Simulation summary

crystal; system; functional; ZPE correction to ΔE_rxn (product relative to separated reactants) [eV]
bare Ge(111), with adatoms and rest atoms (2×2); etch step ClF3(g) → ClF (near the surface, with no covalent bond to it) + 2 F (each on 1 Ge) (ClF3 breaking its Cl-F bond), 1.66 nm² surface cell; r2SCAN+rVV10; 0.00